{"formula": "YHg", "sg": "Pm-3m, No. 221", "xc": "r2SCAN", "one-dimensional r.m.s. amplitude of vibration of yttrium atoms at 0 K [Å]": 0.044, "one-dimensional r.m.s. amplitude of vibration of mercury atoms at 0 K [Å]": 0.042}
{"formula": "RbZn4P3", "sg": "P4/mmm", "case": "holes", "xc": "r²SCAN with spin–orbit coupling", "remark": "The undoped crystal's own electrons and holes change the coefficient by 10 μV/K or more up to 10¹⁹ per cm³ at 600 K and up to 10²⁰ at 900 K, and the second set's often at heavier doping and lower temperature too. Those values, of which some even have their sign reversed, hang on the gap, and on giving electrons and holes the same relaxation time. r2SCAN usually makes a gap too narrow. HSE06 gives these bands a gap of 0.96 eV", "largest ratio of power factor to scattering time at 300 K [×10¹⁰ W/(m K² s)]": 17, "largest ratio of power factor to scattering time at 600 K [×10¹⁰ W/(m K² s)]": 38, "largest ratio of power factor to scattering time at 900 K [×10¹⁰ W/(m K² s)]": 57}